DFT results

| formula | system | functional | remark | O 1s XPS binding energy shift (initial-state approximation) referenced to the mean of all O sites in the defect-free film [eV] | defect-induced initial-state shift in the O 1s binding energy of the same atom [eV] |
|---|---|---|---|---|---|
| low-density amorphous structure of InGaZnO4 at 4.75 grams per cubic centimetre | O atom (bonded to 1 In, 1 Ga and 1 Zn; 3.86 Å from the defect) at interstitial H (charge -1; as a hydroxyl; nearest metals Ga at 2.3 Å, Zn at 2.4 Å, In at 2.6 Å, Zn at 2.9 Å and In at 3.0 Å) | r²SCAN | not checked against measurements; a learned potential made the glass; metals trap two of the electrons, and in HSE06 such forms are almost never as stable as charge +1; without the cell's charged background, about 0.2 eV higher per unit of positive charge; with the core hole its sign may differ | 0.11 | -0.09 |
| amorphous mixed oxide of indium, gallium and zinc in the atomic proportions 4:2:3 | O atom (neighbours Ga at 1.86 Å (which has 4 O), Zn at 1.92 Å (4 O), Zn at 2.05 Å (5 O); 2.64 Å from the defect) at an O vacancy holding one H (charge -1; as H on metal; the missing O was bonded to 1 In, 1 Ga and 1 Zn; nearest metals Zn at 1.8 Å, In at 1.8 Å, In at 2.8 Å, In at 2.9 Å and Ga at 3.1 Å) | r²SCAN | not checked against measurements; a learned potential made the glass; metals trap two of the electrons, and in HSE06 such forms are almost never as stable as charge +1; without the cell's charged background, about 0.2 eV higher per unit of positive charge; with the core hole its sign may differ | -0.42 | -0.66 |